Simulation summary

cristobalite-type boron arsenate (space group I-4) was studied in PBEsol (remark: without LO-TO splitting), where its top zone-centre optical mode equals 941 cm⁻¹.